Computed values

At the HSE06@PBE level, Al2Se3 (space group P-3m1, No. 164) (uniaxial strain ∥ [1-100]: +0.8%) shows a calculated minimum vertical band gap of 1.855 eV. In the lab, unstrained Al2Se3 (wurtzite, P63mc) shows a band gap of 3.1 eV (298 K).

According to DFT-PBE, Zr2SiGeO8 (space group Pmmm, No. 47) has a calculated minimum vertical band gap of 1.298 eV.